Calculated properties

rhombohedral CdHg2Zn2O5 (space group R3m) / r²SCAN / theoretical band gap 0.00 eV
Pb3SnSeTe3 (space group P4/mmm), +3% biaxial strain in the (001) plane, other dimensions held / r²SCAN / minimum optical phonon frequency ω_min at the Γ point (imaginary modes negative) -71.37 1/cm
tetragonal Ti2TaSn (space group P4/mmm) / MS-B86bl / electronic density of states near the Fermi level (within about 0.2 eV) 0.678 states/eV per atom / average vF 3.680 10⁵ m/s
triclinic Y2Se2S (space group P-1) / PET-OMat-S (machine-learned potential) / vt (polycrystal) 2.541 km s⁻¹ / Debye temperature from elastic wave velocities 275.9 K
tetragonal Zr2InSn (space group P4/mmm) / r²SCAN / electrical resistivity at 300 K 18.9 uOhm cm
cubic germanous oxide (GeO) (space group Fm-3m) / r²SCAN / theoretical density 5.560 g/cc / avg. NN distance rNN 2.365 angstrom / lattice constant a 4.731 angstrom / ⟨dNN⟩ (O site, 6-fold coordination) 2.365 angstrom
TiMo3S4Te4 (space group P3m1), -1% uniaxial strain along [11-20] / r²SCAN+D3(BJ) (remark: without LO-TO splitting) / top zone-centre optical mode 434 1/cm
monoclinic Sr3Ca5As4 (space group C2) / HSE06 / highest Γ-point phonon frequency of the simulation cell 237.2 1/cm / excess enthalpy over a mechanical mixture of I4/mmm Sr2As and I4/mmm Ca2As 44.28 meV per atom